Simulation summary

C3A (Ca$_{3}$Al$_{2}$O$_{6}$) in I4/mmm, tetragonal / rigid-ion Morse (force field) (remark: without LO-TO splitting) / ω$_{max}$(Γ) 786 1/cm
Pd$_{2}$VLi in P4/mmm, tetragonal / PET-OMAD-S (machine-learned potential) (remark: without LO-TO splitting) / ω$_{max}$(Γ) 417 1/cm
CdKSbI$_{5}$Br in P1, triclinic / PBEsol / softest optical mode frequency at q = 0 (negative if unstable) 20.80 1/cm / average electronic part of the relative permittivity 4.798 / orientationally averaged refractive index in the long-wavelength limit 2.190
BeLiAs in P6$_{3}$mc, hexagonal / PET-MAD-S 1.6 (machine-learned potential) / C$_{44}$ 64.89 GPa / Voigt-Reuss-Hill Poisson ratio ν$_{VRH}$ 0.140 / isotropic aggregate V$_{P}$ 6.397 km s⁻¹ / transverse acoustic velocity v$_{T}$ in polycrystalline form 4.138 km s⁻¹ / Debye temperature from elastic constants 569.4 K
KRbSeS in P3m1, trigonal, cell parameters taken from CsKSeS / HSE06 / calculated minimum direct band gap 2.219 eV
HfSr$_{2}$S$_{4}$ in I4/mmm, tetragonal / PBEsol / bulk modulus 66 GPa
Au2NiIn in I-4m2, on the lattice of Au2AgIn / PBEsol / N(E) within ~0.2 eV of E$_{F}$ 0.493 states/eV per atom / mean Fermi velocity ⟨v$_{F}$⟩ 6.431 10⁵ m/s / largest local spin magnetic moment μ$_{spin}$ 0.000 Bohr magnetons / ħω_p (directional average) 5.738 eV / in-plane Drude plasma frequency 5.117 eV / Drude plasma energy ħω_p along the c axis 6.811 eV
AgPSe in Pnma / HSE03 / calculated electronic band gap 0.00 eV
Ba$_{2}$RbO$_{6}$At in R$\bar{3}$, rhombohedral / PBEsol / formation energy from the elements -1.70 eV per atom
MoBa$_{3}$O$_{6}$ in C2/m, monoclinic, (010)-plane biaxial strain: +2% / r2SCAN+D3(BJ) / E$_{strain}$ 6.618 meV/atom / avg. in-plane stress (+ = tension) 3.062 GPa
AuVTi$_{2}$ in P4$_{2}$/mmc, tetragonal / PBEsol / volume 15.2 Å^3/atom
Hg$_{2}$SeTe in Pmn2$_{1}$, orthorhombic / PET-OMAD-S (machine-learned potential) / formation energy from the elements -0.16 eV per atom
ZrHf$_{3}$N$_{3}$ in R3m, rhombohedral / HSE06 / formation energy from the elements -1.55 eV per atom
TaNbSi$_{2}$C$_{4}$ in P3m1, trigonal, -2.4% axial strain in the [11$\bar{2}$0] direction / PBEsol (remark: without LO-TO splitting) / ω$_{max}$(Γ) 738 1/cm
SrAlSn3 in I4mm / PET-OMAD-S (machine-learned potential) / Voigt-Reuss-Hill Poisson ratio ν$_{VRH}$ 0.384 / isotropic aggregate V$_{P}$ 3.280 km s⁻¹ / transverse acoustic velocity v$_{T}$ in polycrystalline form 1.422 km s⁻¹ / Debye temperature from elastic constants 157.6 K
Pt$_{2}$Rb$_{3}$CsH$_{4}$ in Amm2, orthorhombic / BEEF-vdW / ω$_{max}$(Γ) of the simulation cell 1869 1/cm